DFT results

Formula  Space group  Theory  Formation energy [eV atom⁻¹]
(CH₃NH₃)₂HgI₄  Cmce  HSE06+D3  -0.3